DFT results

MgLa2Sn9 [P4/mmm, tetragonal], neutral vacant Sn site (site 2 of 4), relative to the pure elements, supercell of 24 atoms by optB86b-vdW (remark: doubtful: it includes the strain energy of another functional's geometry) => formation enthalpy 1.28 eV
RbCrCl3 [P-1, triclinic] by DFT-r2SCAN (remark: not the ground state) => computed max. energy gap near EF 0.889 eV, computed energy of the lowest unoccupied state relative to the highest occupied state 0.889 eV
CaNi2Pd2Ga6 [Amm2] by AM05 (remark: doubtful: it includes the strain energy of another functional's geometry) => enthalpy of mixing ΔH_mix from the P-6m2 end members CaPd4Ga6 and CaNi4Ga6 -6.177 meV atom⁻¹
KLiZnTe2 [C2/m, monoclinic], (100)-oriented surface, 12.0 Å thick by DFT-PBEsol => VBM depth below vacuum 4.19 eV
SnZnSe2 [P63mc], sheet, 1 layer by DFT (LDA) (remark: doubtful) => electron affinity 5.10 eV
Fe3Co4Ge2 [P-3m1, trigonal], (0001)-oriented surface, 22.1 Å thick by DFT-r2SCAN => work function 4.05 eV
ScTiPd6 [P4/mmm, tetragonal] by BEEF-vdW (remark: doubtful) => mean density of states in a window of roughly ±0.4 eV centred on EF 0.533 states/eV per atom
VCr, thin (010)-oriented layer, approximately 10 Å thick, {110} in cubic notation, with tungsten replacing the outermost chromium by vdW-DF3-opt2 => mean density of states in a window of roughly ±0.2 eV centred on EF 0.802 states/eV per atom
As2S2Se [P2_1/c, monoclinic], isolated sheet, 2 monolayers by HISS => computed minimum direct band gap 2.945 eV, directionally averaged hole effective mass (harmonic mean) 2.295 m_e
InAlS3 [C2/m, monoclinic], isolated sheet, 2 monolayers by HISS+SOC => electron affinity 4.96 eV
BaAg3Sb2 [P-1, triclinic], neutral vacant Sb site (5-fold site), relative to the pure elements, supercell of 24 atoms by MACE-MPA-0 (machine-learned potential) => formation enthalpy 1.07 eV
TlInF3 [C2/m, monoclinic], (110)-oriented surface, 8.4 Å thick by r²SCAN+SOC => electron affinity 3.12 eV
WRu3 [I4/mmm, tetragonal], (100)-oriented surface, 3.8 Å thick by optB88-vdW (remark: doubtful: it includes the strain energy of another functional's geometry) => surface energy γ 3.24 J m-2
LaAuSn [P6_3mc, hexagonal], (11-20)-oriented surface, 7.1 Å thick by DFT-HSE06 (remark: doubtful: it includes the strain energy of another functional's geometry) => surface energy γ 1.13 J m-2
Ta2NbMoS8 [Pmm2, orthorhombic], neutral vacant S site (next to 1 Nb and 2 Ta), 24-atom simulation cell by optB88-vdW => mean density of states in a window of roughly ±0.4 eV centred on EF 0.429 states/eV per atom
Cu6Zn5Ge [P2/m], Ni substituting for Cu (next to 4 Cu, 2 Ge and 6 Zn), 1 in 12 by DFT-PBEsol => mean density of states in a window of roughly ±0.4 eV centred on EF 0.260 states/eV per atom
BaFeNiP2O8 [R3, rhombohedral] by DFT-r2SCAN => atomic volume 12.1 Å3/atom
NaDySe2 [R-3m, rhombohedral] by DFT-r2SCAN => computed band-gap energy 0.00 eV
CrP [I4_1md, tetragonal], (100)-oriented surface, 9.0 Å thick by PBEsol+DMFT => largest screened d-shell local moment in the paramagnetic phase 3.669 μB, largest instantaneous d-shell magnetic moment 3.870 μB
IrTe5, thin (010)-oriented layer, about 8 Å thick, with selenium in place of the outermost tellurium by v2-sregTM => computed band-gap energy 0.00 eV
NaAgGaAlO4 [I-4, tetragonal] by DFT-HSE06 => atomic volume 13.0 Å3/atom
LiGaSi2O6 [C2/c], (001) surface, 5.0 Å film by MACE-MPA-0 (machine-learned potential) => surface energy γ 1.22 J m-2
Ag2HgSiSe2Te2 [C2, monoclinic], Zn incorporated on the Hg sublattice, 1/4 substitution by DFT-r2SCAN => unit-cell parameter a 13.68 Å, unit-cell edge length b 6.031 Å, lattice constant c 5.990 Å, average distance from the dopant site to its 4 nearest neighbors 2.645 Å, ΔV/V (per-atom volumes) -1.260 %
Cd2ZnS3 [P6_3mc, hexagonal], (10-10)-oriented surface, 6.9 Å thick by HSE12 => computed band-gap energy 3.06 eV
Pt4BiSb3Se4 [Cm, monoclinic] by DFT (LDA) (remark: doubtful: the average over energy may be far from the value at the Fermi level itself, and can even change the other way) => mean density of states in a window of roughly ±0.4 eV centred on EF 0.420 states/eV per atom
Zr3NO [R-3, rhombohedral] by MACE-MPA-0 (machine-learned potential) => elastic stiffness c44 84.93 GPa, νH 0.304, longitudinal sound velocity vl (polycrystalline) 6.639 km s⁻¹, transverse elastic wave velocity in the polycrystal 3.522 km s⁻¹, θD from elastic constants 477.8 K
CoCu5Sn6 [R-3, rhombohedral], (11-20)-oriented surface, 10.6 Å thick by DFT-HSE06 => work function 4.44 eV
Ta2W5MoN8 [P1], Cl substituting for N (site 8 of 8), 1 in 16 by DFT-r2SCAN (remark: doubtful: the cells may differ in a second way, such as a distortion that only some of them made, so their differences needn't come from the stated change) => mean density of states in a window of roughly ±0.4 eV centred on EF 0.351 states/eV per atom
Ba2In2O5 [C2/c, monoclinic], neutral vacant Ba site (site 2 of 2), relative to the pure elements, supercell of 36 atoms by DFT-HSE06 (remark: doubtful: it includes the strain energy of another functional's geometry) => formation enthalpy 8.93 eV
Zr3Ti3FeSe2 [P31m] by PET-OMat-S (machine-learned potential) => atomic volume 17.6 Å3/atom
Zr3NiAuCuAl3 [P3, trigonal], neutral B interstitial defect, relative to the pure elements, supercell of 27 atoms by DFT-PBEsol => formation enthalpy 0.59 eV
HoFe3C2 [P6/mmm] by DFT-r2SCAN => mean density of states in a window of roughly ±0.4 eV centred on EF 0.900 states/eV per atom, degree of spin polarisation around EF -65.78 %, maximum site-projected spin moment 3.524 μB